Au₂GaSn₂ [No. 36] by MGGAC → calculated E_gap 0.00 eV
Ag₂Cu₅Al₅ [No. 156] by HSE → density of states N(E) averaged over approximately E_F ± 0.4 eV 0.258 states/eV per atom
Ni₄Cu₃Zn (100) [No. 139], 9.9 Å film by r²SCAN+rVV10 → surface energy per unit area 2.32 J/m^2
Ca₂Al₃ (100) [No. 43], 7.6 Å film by r²SCAN+D4 → density of states N(E) averaged over approximately E_F ± 0.2 eV 0.630 states/eV per atom
PuCu₂Si₂ (100) [No. 139], 7.9 Å film by LDA (remark: not the ground state) → electron work function 4.23 eV
RbCdSbBr₆ [No. 149] by GGA-PBEsol → modulus of rigidity (Hill average) 4.35 GPa, VRH Young's modulus 11.62 GPa, single-crystal elastic constant C11 24.80 GPa, single-crystal elastic constant C12 14.08 GPa, single-crystal elastic constant C13 9.32 GPa, single-crystal elastic constant C33 10.00 GPa
Sc₂Ga₂Al [No. 127], neutral Al vacancy, 30-atom cell by HSE → density of states N(E) averaged over approximately E_F ± 0.4 eV 0.390 states/eV per atom
Nb₂MoSe₆ [No. 2], neutral Nb self-interstitial, 36-atom cell, from the pure elements by SCAN+rVV10 (remark: doubtful: it includes the strain energy of another functional's geometry) → E_f 0.13 eV
CsClF₆ (11-20) [No. 166], 14.3 Å film by PBEsol+D3 (remark: doubtful: it includes the strain energy of another functional's geometry) → surface energy per unit area 0.30 J/m^2
Rh₂ZnSn₄ [No. 166], Zn-site Ag, 1 in 4 by r²SCAN+SOC → density of states N(E) averaged over approximately E_F ± 0.4 eV 0.396 states/eV per atom
CoPt2Cu [I4/mmm] by vdW-DF-C09 → net spin moment 0.64 μB per atom
Hf3NbC2Si2 [P3m1] by HSE → calculated E_gap 0.00 eV
Mg₂ZnGa₉ [No. 123], Ga-site Sn (site 3 of 4), 1 in 18 by GGA-PBEsol → energy of substitution 0.16 eV
Lu₅Si₃O [No. 69], neutral Lu vacancy (17-fold site), 36-atom cell by r²SCAN → density of states N(E) averaged over approximately E_F ± 0.4 eV 0.419 states/eV per atom
Sc4BBr3Cl2 [C2/m] by r²SCAN → ΔE_f -1.77 eV atom⁻¹
FeBi2SnO6 [P21/c], (010) surface, 12.0 Å film by r²SCAN+rVV10 (remark: doubtful: it includes the strain energy of another functional's geometry) → surface energy per unit area 1.00 J/m^2